Simulation summary

Formula  System  Functional  Remark  Thermochemical onset at 0 K [eV]
the gas-phase dissociative ionization e⁻ + BMe2(OH2) → BMe(OH2)⁺ + CH3 + 2 e⁻  -  ωB97M-V//ωB97X-D3(BJ)  not checked against measurements  9.64
gas-phase dissociative ionization e⁻ + Hf(MeCp)(NMe2) → Hf(MeCp)⁺ + NMe2 + 2 e⁻  -  r2SCAN-D4//ωB97X-D3(BJ)  not checked against measurements; a ground state's spin is unsure  9.53
gas-phase dissociative ionization e⁻ + dmap → (CH3)2NCH2C(O)CH3⁺ + H + 2 e⁻  parent molecule: 1-dimethylamino-2-propoxyl radical  CCSD(T)//ωB97X-D3(BJ)  not checked against measurements  8.28
gas-phase dissociative electron attachment e⁻ + Si(NH2)(NMe2) → Si(NMe2)⁻ + NH2  -  ωB97M-V//ωB97X-D3(BJ)  not checked against measurements; a ground state's spin is unsure  4.22